Compound, Theory, Remark, Harmonic Gibbs free energy of adsorption at 10 Pa and 200 °C [eV], Harmonic Gibbs free energy of adsorption at 10 Pa and 300 °C [eV], Harmonic Gibbs free energy of adsorption at 10 Pa and 400 °C [eV]
BHI₂* on Mo(110), rev-vdW-DF2, "this method missed its lab check on binding energies; some starts fell apart, so it may be short-lived", -0.12, 0.14, 0.39